Simulation summary

According to LDA, SnHfGe₂ (P4̄m2, no. 115) (remark: doubtful) has an electronic density of states near the Fermi level (within about 0.2 eV) of 0.225 states/eV per atom. According to SevenNet-l3i5 (machine-learned potential), SrScIr₄ (F4̄3m, no. 216) (+3% equibiaxial strain in (001)) has a ΔE vs. the undeformed cell of 12.26 meV/atom and a mean biaxial stress (tension positive) of 3.480 GPa. According to optB88-vdW, TaB (Fm3̄m, no. 225) (using the TaC cell parameters) (remark: without LO-TO splitting) has a highest Γ-point phonon frequency of 648 cm⁻¹. At the PBEsol level, SrHfSb₂Te₂ (P4mm, no. 99) (-0.75% equibiaxial strain in (100)) shows an atomic volume of 27.4 Å³ per atom.